First-principles data

InGa2Sn4 [Cmmm] by r2SCAN meta-GGA => density of states at the Fermi level with spin-orbit coupling 0.48 per eV per atom
TlGdAgTe3 [Cmcm] by r2SCAN+rVV10 => density of states at the Fermi level with spin-orbit coupling 0.43 per eV per atom
AgPdTe4 [C2/m] by r2SCAN+rVV10 => density of states at the Fermi level with spin-orbit coupling 0.41 per eV per atom
Hf2Pt9Ag [P4/mmm] by r2SCAN meta-GGA => density of states at the Fermi level with spin-orbit coupling 0.70 per eV per atom
HoPt2Si2 [P4/nmm] by r2SCAN meta-GGA => density of states at the Fermi level with spin-orbit coupling 0.45 per eV per atom
PtAlCrO6 [P42nm] by r2SCAN meta-GGA => density of states at the Fermi level with spin-orbit coupling 0.10 per eV per atom, cohesive energy with SOC 5.11 eV per atom
La2RuIr3Ge4 [P-4m2] by r2SCAN meta-GGA => density of states at the Fermi level with spin-orbit coupling 0.44 per eV per atom
Pt6Cu5Sn [Cmmm] by r2SCAN meta-GGA => density of states at the Fermi level with spin-orbit coupling 0.44 per eV per atom